Ba6TeSe2S3 [C2/m], (100) surface, Ba2TeS termination above BaSeS, from the bulk band edges | DFT-HSE06 | EA 2.36 eV
xenotime holmium(III) phosphate, (110) surface, 2 O termination above HoP, from the bulk band edges | DFT-r2SCAN (remark: 4f levels left out) | EA 1.37 eV
Ho2Cu(SO4)2(TeO3)2 [P-1], (001) surface, ending in Ho over O, from the bulk band edges | DFT-HSE06 (remark: 4f levels left out) | EA 3.89 eV
MgTiIrAl [F-43m], (111) surface, half a layer of Mg termination above Ti, from the bulk band edges | DFT-r2SCAN | EA 2.66 eV
MgZn2O3 [Imm2], (100) surface, MgZn2O3 termination above MgZn2O3, from the bulk band edges | DFT-r2SCAN | EA 3.93 eV
Sr3EuRhO6 [R-3c], (11-20) surface, ending in 2 Sr over 2 O, from the bulk band edges | DFT-r2SCAN | EA 2.54 eV
La2ZrS5 [Pnma], (100) surface, S termination above S and 2 La, from the bulk band edges | DFT-r2SCAN | EA 3.26 eV
Cs3SbO3 [P213], (100) surface, ending in O over Cs, SbO and O, from the bulk band edges | DFT-HSE06 | EA 0.63 eV